Computed values

Within band alignment (HSE06, as a correction to r2SCAN+rVV10), the (20-1) surface plane of monoclinic GaCl3 in C2/m (against: GaAs) (remark: about 0.4 eV more on a face of like energy) is found to have a HSE06 conduction band offset relative to GaAs for the most stable surface of 0.31 eV and a minimum band offset relative to GaAs (HSE06) of 0.31 eV.
The (101) surface plane of orthorhombic ReRbO4 in Pnma was studied in r2SCAN+rVV10, where its γ_surf equals 0.25 J/m2.
The (0001) surface of Pb2Sc7N6 in P-6m2 was studied in r2SCAN+rVV10, where its γ_surf equals 0.53 J/m2.
The (310) surface plane of tetragonal Ga5Cd2Cu4Na in P4/mbm was studied in r2SCAN meta-GGA, where its γ_surf equals 0.71 J/m2.